* Li3CdAsSe (R-3m), (10-17) surface: r2SCAN+rVV10 surface energy 0.6 J/m^2